First-principles data

crystal  space group  theory  result
KTlTeSe4  Cm  r2SCAN+rVV10  average QTAIM atomic volume of K 20.9 Å³; average QTAIM atomic volume of Tl 30.3 Å³; average QTAIM atomic volume of Te 32.2 Å³; average QTAIM atomic volume of Se 30.5 Å³
hexagonal Y2Ni7  -  r²SCAN  average QTAIM atomic volume of Y 14.2 Å³; average QTAIM atomic volume of Ni 13.7 Å³
monoclinic Li1 Ni1 Pa1 Se3  P21/m, #11  r²SCAN  average QTAIM atomic volume of Li 3.8 Å³; average QTAIM atomic volume of Ni 11.9 Å³; average QTAIM atomic volume of Pa 20.2 Å³; average QTAIM atomic volume of Se 29.9 Å³
orthorhombic Ir1 Mg1  Cmmm, #65  r²SCAN  average QTAIM atomic volume of Mg 5.0 Å³; average QTAIM atomic volume of Ir 25.2 Å³
SmTaO4  C2/c  r²SCAN  average QTAIM atomic volume of Sm 14.6 Å³; average QTAIM atomic volume of Ta 9.7 Å³; average QTAIM atomic volume of O 13.2 Å³
MgNi6Al8  R-3  r²SCAN  average QTAIM atomic volume of Mg 5.3 Å³; average QTAIM atomic volume of Ni 23.0 Å³; average QTAIM atomic volume of Al 7.9 Å³
tetragonal Au4 Mg1 Sc5  P4/mmm, #123  r²SCAN  average QTAIM atomic volume of Sc 12.1 Å³; average QTAIM atomic volume of Mg 20.8 Å³; average QTAIM atomic volume of Au 29.5 Å³
Hf2ZrNi2  P4/mbm  r²SCAN  average QTAIM atomic volume of Hf 15.4 Å³; average QTAIM atomic volume of Zr 18.2 Å³; average QTAIM atomic volume of Ni 18.8 Å³
monoclinic Mg4 O9 W2  C2/c, #15  r2SCAN+U  average QTAIM atomic volume of Mg 4.7 Å³; average QTAIM atomic volume of W 9.9 Å³; average QTAIM atomic volume of O 13.5 Å³
YAgGa  P-6m2  r²SCAN  average QTAIM atomic volume of Y 16.2 Å³; average QTAIM atomic volume of Ag 24.7 Å³; average QTAIM atomic volume of Ga 22.3 Å³
cubic Ir1 K2 O6 Th1  Fm-3m, #225  r²SCAN  average QTAIM atomic volume of K 17.7 Å³; average QTAIM atomic volume of Th 17.7 Å³; average QTAIM atomic volume of Ir 10.4 Å³; average QTAIM atomic volume of O 14.2 Å³
Fr2AgInBr6  Fm-3m  r2SCAN+rVV10  average QTAIM atomic volume of Fr 42.0 Å³; average QTAIM atomic volume of Ag 19.1 Å³; average QTAIM atomic volume of In 15.3 Å³; average QTAIM atomic volume of Br 35.8 Å³
monoclinic Al7 La3 Ni4  C2/m, #12  r²SCAN  average QTAIM atomic volume of La 21.4 Å³; average QTAIM atomic volume of Ni 23.1 Å³; average QTAIM atomic volume of Al 14.2 Å³
rhombohedral C1 Ga1 Nb2  R3m, #160  r²SCAN  average QTAIM atomic volume of Nb 13.9 Å³; average QTAIM atomic volume of Ga 19.0 Å³; average QTAIM atomic volume of C 10.9 Å³
tetragonal Ga2 Ni2 Y1  I4/mmm, #139  r²SCAN  average QTAIM atomic volume of Y 15.3 Å³; average QTAIM atomic volume of Ni 16.6 Å³; average QTAIM atomic volume of Ga 15.8 Å³
trigonal O6 Te1 Yb2  P321, #150  r²SCAN  average QTAIM atomic volume of Yb 12.5 Å³; average QTAIM atomic volume of Te 8.3 Å³; average QTAIM atomic volume of O 14.3 Å³